Computed values

Crystal	Symmetry	Case	Theory	Remark	r²SCAN co-adsorption energy of adjacent H2O fragments [eV]
ordered CoGe0.3Si0.7	No. 4	(100) surface	r2SCAN meta-GGA	on (100), O next to Co and Ge, H to Co	0.08
Ru4Zn2SnGe	No. 123	(112) surface	r2SCAN meta-GGA	on (112), O next to Ru and Zn, H to Ru	-0.62
Ca3Ni2Ge2Se3	I4/mmm	(001) surface	r2SCAN meta-GGA	on the Ge side of (001), O next to Ge, H to Ni	-0.07
CoNiPt2	No. 123	(102) surface	r2SCAN meta-GGA	on (102), O next to Ni, H to Co and Pt	-0.59
CoNi2CuGa6	No. 156	(01-12) surface	r2SCAN meta-GGA	on the second side of (01−12), O next to Ga, H to Co and Ni	-0.66
MoNi20Zn2B6	No. 216	(111) surface	r2SCAN meta-GGA	on the Ni6Zn side of (111), O next to Ni, H to Mo and Ni	-1.42
Mn3FeGe2	No. 72	(010) surface	r2SCAN meta-GGA	on (010), next to Mn	0.14
Ti2AgC	No. 164	(0001) surface	r2SCAN meta-GGA	on (0001), O next to Ag, H to Ti	-0.82